Computed values

| Formula | System | Functional | Calculated band-gap energy [eV] | lab value |
|---|---|---|---|---|
| stannite-type Cu2ZnSiTe4 | under 6 GPa pressure | LAK | 0.87 | Cu2ZnSiTe4 (tetragonal, I-42m) at ambient pressure: band gap = 1.47 eV |